DFT results

When a Si dangling bond (backed by three O) with added H near the interface of SiO2 on Si(111) (4.8 Å into the amorphous SiO2 from interface 2) is calculated with HSE06 hybrid DFT (remark: one site in one model; shallow levels aren't counted; a lower structure may be missing), the stable defect charge state q from VBM to CBM of Si is 0.00 e.
We ran r2SCAN meta-GGA on an O vacancy with added 2 H near the interface of Si4O5N2 on Si(001) (0.3 Å into the amorphous Si4O5N2 from interface 1) (remark: one site in one model; shallow levels aren't counted) and found that its stable defect charge state q from VBM to CBM of Si is 0.00 e.
When an O vacancy near the interface in HfO2/SiO2/Si(001) (3.5 Å into the amorphous HfO2 from interface 2, the first interface of SiO2 with HfO2, at a site bonded to 3 Hf) is calculated with r2SCAN meta-GGA (remark: one site in one model; shallow levels aren't counted; the defect moves or rebonds away from this site; a lower structure may be missing), the stable defect charge state q from VBM to CBM of Si is 2 e.